With r2SCAN+rVV10, we obtain for the band of the antisymmetric Si-C stretch of CH3 bonded to Si (mixed with the rock of CH3 bonded to Si; 3 modes per cell) on α-cristobalite SiO2(101) with OSi(CH3)3 and OH surface densities of 2.4 and 2.4 nm⁻², respectively (1.6 nm² per periodic cell) (remark: one of several forms of this termination) a mean length of the stretching bonds of 1.860 Å and a Cartesian force constant between the bond's two atoms (along the bond) of 15.2 eV/Å².